Simulation summary

GeBi$_{2}$Sb$_{2}$Te$_{7}$ in P3m1, #156 by LDA → theoretical gap between filled and empty levels 0.183 eV
Zr$_{2}$Ta$_{5}$C$_{7}$ (zirconium tantalum carbide) in C2/m, #12, neutral vacancy on the carbon sublattice (site 2 of 4), 28-atom cell by r2SCAN → density of states within about 0.4 eV of the Fermi level 0.293 states/eV per atom